First-principles data

the reaction Ru(cyclo[CH2CHCHCHCHCH])(C6H6)* → Ru(C6H6)* + cyclo[CH2CHCHCHCHCH]* on Ru(10-11) by harmonic transition-state theory on r2SCAN+rVV10//rev-vdW-DF2 (remark: the same calculation in rev-vdW-DF2 missed its lab check on barriers) => log10 of the forward rate constant in s⁻¹ (200 °C) 10.5, log10 of the forward rate constant in s⁻¹ (300 °C) 11.0, log10 of the forward rate constant in s⁻¹ (400 °C) 11.3, log10 of the backward rate constant in s⁻¹ (300 °C, per site at unit coverages) 8.7